Calculated properties

amorphous InGaZnO4 with 6.9 OH groups per square nanometer, reaction O-H* + O-GaEt2* → (O)2GaEt* + C2H6 (later ligand exchange; following O-H* + GaEt3 → O-GaEt2* + C2H6; the grafted Ga is bonded to two O of the surface), lateral cell area of 1.16 nm² | RPBE//r²SCAN+rVV10 (remark: not checked against measurements; includes a rearrangement after desorption; one patch of a glass that a learned potential made) | desorption energy of the gaseous product -1.70 eV
am-SiO2 with 4.1 F per nm² of surface, etch step (*O)SiF3 + CF3(g) → *OCF3 + SiF3(g) (CF3• breaking the last Si-O back bond, from the O side; once the site has reacted with 1 HF), initial first coordination shell of one Si: F at 1.56, 1.56, 1.57 Å and O at 1.60 Å, in-plane cell area 1.45 nm² | ωB97M-V//r²SCAN+rVV10 with a CCSD(T) cluster correction (remark: not checked against measurements; includes a rearrangement after desorption; one patch of a glass that a learned potential made; one site of one small amorphous model; the surface is metastable, as it has a lower form) | product desorption energy -0.26 eV